Calculated properties

formula; space group; system; functional; remark; result
CaF2; Fm-3m; P on Ca's site, in the growth that favours it most, with chemical potentials relative to the elements of 0 eV for P and -5.93 eV for Ca; r2SCAN with HSE06 band edges; not checked against measurements; "formation energy at the VBM for charge state +1 -1.90 eV; defect formation energy at mid-gap 2.82 eV"
loss of one N atom from adsorbed N2O to the Mo(110) surface, leaving NO* and N*, at an oxygen precoverage of 10.7 atoms per nm²; -; in-plane cell area 1.12 nm²; optB88-vdW//rev-vdW-DF2; "not checked against measurements; the layer rearranges into a higher form than its reference, and a lower one may exist; an adsorbed state may be short-lived; it may split as it lands; the layer has a lower arrangement that the search missed"; ΔE of reaction with adsorbates at infinite separation -2.29 eV
homogeneous gas-phase protolytic reaction between Hf(OH)Cl3 and H2O producing Hf(OH)2Cl2 and HCl; -; -; transition-state theory with Eckart tunneling on PW6B95-D3(BJ)//ωB97X-D3(BJ); the same calculation in ωB97M-V missed its lab check on rates; "log10 k at 100 °C (high-pressure limit, k in cm³ molecule⁻¹ s⁻¹) -16.3; log10 k at 200 °C (high-pressure limit, k in cm³ molecule⁻¹ s⁻¹) -15.5; log10 k at 300 °C (high-pressure limit, k in cm³ molecule⁻¹ s⁻¹) -15.0; log10 k at 400 °C (high-pressure limit, k in cm³ molecule⁻¹ s⁻¹) -14.6"
NO substituting for Te in freestanding monolayer 2H-MoTe2; -; -; HSE06; "a charge is only barely stable; such values missed their lab check"; "donor level (1+/0) above E_v 0.12 eV; donor level (1+/0) below E_c 1.45 eV; position of the +1/0 defect transition level relative to E_vac -5.10 eV"